First-principles data

HfVSn2S8 (space group P3m1, no. 156), (0001) in-plane biaxial strain of +1%; rev-vdW-DF2; lattice constant a: 3.615 Å; lattice constant c: 22.92 Å; density: 4.631 g/cm³; mean distance to the nearest neighbour: 2.534 Å; shortest distance from Hf to its first shell of neighbours: 2.543 Å; longest distance from Hf to its first shell of neighbours: 2.543 Å
Sr2ScFe3O9 (space group P-3m1, no. 164), constrained to the Sr2LaFe3O9 lattice; HSE06; calculated band gap: 0.00 eV